| Formula | Space group | Case | Functional | Remark | Result |
|---|---|---|---|---|---|
| ZrO2:Zn (Pca2₁, 3.12% cation-site substitution, 1.56% of O sites vacant for charge balance) | - | stress-free boundary conditions, one quasirandom Zr31ZnO63 simulation cell, whole-cell polarization switching that swaps polar and spacer layers | r2SCAN+rVV10 | - | mean anion shift relative to the cation sublattice 0.544 Å; Z* of an anion averaged over its travel -1.97 e |
| CH2CHCH(ads) on (Al,Ni)-terminated NiAl(110) with Al(CH3)(ads) already present at 6.4 nm⁻² | - | cell cross-section 0.94 nm^2 | rev-vdW-DF2 | the layer rearranges into a higher form than its reference, and a lower one may exist; an adsorbed state may be short-lived | shortest C-Al distance (adsorbate C, surface Al) 2.02 Å; shortest C-Ni distance (adsorbate C, surface Ni) 2.07 Å; shortest H-Ni distance (adsorbate H, surface Ni) 1.75 Å; maximum C–H bond distance in the adsorbate 1.16 Å; longest C-C bond length in the adsorbate 1.48 Å |
| GaN in the P63mc structure containing 9.2×10²⁰ oxygen impurities per cubic centimeter on 2.08% of the nitrogen lattice positions | - | periodic dopants in charge state q = 0, undoped lattice parameters from r2SCAN, w/o SOC | HSE06 on r2SCAN geometries | not checked against measurements | EF − EC (rigid-band approximation, undoped host at the same electron concentration) 1.159 eV; rigid-band DOS at EF of the host at the same n-type carrier concentration 1.6e+21 per eV per cm³ |
| gas-phase ligand-exchange reaction WCl5 + SiH3N(CH3)2 → W(N(CH3)2)Cl4 + SiH3Cl | - | - | PW6B95-D3(BJ)//ωB97X-D3(BJ) | not checked against measurements; strong spin-orbit coupling is left out | ΔH_rxn at 298 K -68.9 kJ/mol |
| amorphous indium gallium zinc oxide with an atomic ratio of In:Ga:Zn = 1:3:6 | - | Ga atom (bonded to 4 O; 3.78 Å from the defect) at an O vacancy holding one H (charge -1; as H on metal; the missing O was bonded to 1 Ga and 2 Zn; nearest metals Ga at 1.5 Å, Zn at 1.7 Å, Zn at 1.8 Å, Zn at 2.7 Å and Ga at 3.3 Å) | HSE06 on r2SCAN geometries | such values missed their lab check; a learned potential made the glass; metals trap two of the electrons, and in HSE06 such forms are almost never as stable as charge +1 | ⁷¹Ga quadrupolar coupling constant C_Q -8.1 MHz |
| OH group replacing one S atom in a suspended 1T-SnS2 monolayer | - | - | hybrid DFT (HSE06) | depends on the cell's size; not checked against measurements | formation energy when neutral (from O2 gas, H2 gas and α-S) -1.27 eV |
| HF2⁻-induced splitting of Ge(OH)3-OGeH3 (GeO2 model cluster) at its Ge–O bond under aqueous conditions | - | explicit solvation by 3 further H2O, 1 mol dm⁻³ etchant, by an associative mechanism | r2SCAN-D4/SMD//B3LYP-D4 | this method missed its lab check; the change with temperature is unreliable | log₁₀(k_TST/s⁻¹) per bond (80 °C, [etchant] = 1 M) 6.6 |
| CO* dissociation to C* and O* on the Ir(211) surface in the presence of preadsorbed oxygen (3.7 atoms/nm²) | - | cell cross-section 1.09 nm^2 | harmonic transition-state theory on RPBE//rev-vdW-DF2 | - | base-10 logarithm of the forward reaction rate constant in s⁻¹ at 200 °C -20.0; base-10 logarithm of the forward reaction rate constant in s⁻¹ at 300 °C -14.5; base-10 logarithm of the forward reaction rate constant in s⁻¹ at 400 °C -10.6; log10(k_rev/s⁻¹) at 300 °C, per site at unit coverages 5.5; log10 of the reactive sticking probability at 300 °C, assuming no blocking by the layer -17.0 |
| cubic Mo3Al | #223 | oxygen trapped by the molybdenum vacancy, 1 Al and 3 Mo around the O atom, energy to form the vacancy counted, O2 gas as the O source, removed Mo placed in a pure Mo reservoir | PBEsol on rescaled r2SCAN geometries | not checked against measurements | heat of solution without zero-point correction 1.10 eV; impurity solution energy after r2SCAN zero-point correction 1.12 eV |
| amorphous indium gallium zinc oxide with an atomic ratio of In:Ga:Zn = 4:2:3 | - | O atom (bonded to 2 In and 1 Zn; 2.93 Å from the defect) at an O vacancy holding two H (charge +2; as one H on metal and a hydroxyl; the missing O was bonded to 4 In; nearest metals In at 2.1 Å, In at 2.3 Å, In at 2.6 Å, In at 2.6 Å and In at 3.3 Å) | LAK on r2SCAN geometries | such values missed their lab check; a learned potential made the glass | oxygen-17 quadrupolar coupling C_Q 4.96 MHz |
| SiI4-adsorbed hydroxylated m-HfO2 (-111) surface, 2.3 bridging and 2.3 terminal OH groups/nm² | - | coverage 0.76 per nm², reacted: split into SiI3 (on Hf and O) and I (on Hf), 1 I-Si bond opened | HSE06-D3//r2SCAN+rVV10 | not checked against measurements; other products may be lower | energy change on reactive adsorption of the gas-phase molecule (negative if exothermic) -3.18 eV |
| bilayer of a-HfO2 on top of a-InGa3Zn2O8 | - | O atom (bonded to 3 Ga at 1.89 to 2.21 Å and 1 In at 2.19 Å; 6.1 Å into the amorphous InGa3Zn2O8 from the interface) in a stack | hybrid DFT (HSE06) | one small model of the interface | ground-state intrinsic atomic orbital charge q_IAO of O -0.78 e |